Calculated properties

r2SCAN run on TiMn2 in Fd-3m (remark: doubtful) finished: lattice constant a = 6.799 Å
HSE06+D3(BJ) run on 1T-niobium ditelluride in P-3m1, Zr substitutional on Nb (ZrNb), 1 of 9 replaced (remark: doubtful: it includes the strain energy of another functional's geometry) finished: substitution energy = -1.59 eV
PBEsol run on SbGaS2Te in Cc, (0 1 0)-oriented surface, 18.6-Å-thick slab finished: surface energy = 0.12 J/m2
HSE06 run on Mg5Rh2Pt in Pbam, Co substituting for Pt, 1 in 4 finished: density of states within about 0.4 eV of the Fermi level = 0.279 states/eV per atom
r2SCAN+D3(BJ) run on MgVI4 in R-3m, Sc substitutional on Mg (Sc_Mg), 1 of 4 replaced finished: lattice constant a = 4.129 Å, lattice constant c = 40.83 Å, mean distance from the doped site to its 6 nearest neighbours = 2.942 Å, change in volume per atom = 0.382 %
r2SCAN run on CsKLaBiSe4 in P2/m finished: volume = 34.0 Å³/atom
HSE06 run on Ge5Si4C in R3m, (11-20)-oriented surface, 3.8-Å-thick slab finished: computed smallest direct gap = 0.422 eV
vdW-DF-cx run on ScNbRuRh in F-43m finished: density of states within about 0.2 eV of the Fermi level = 0.831 states/eV per atom, mean Fermi velocity = 3.147 10⁵ m/s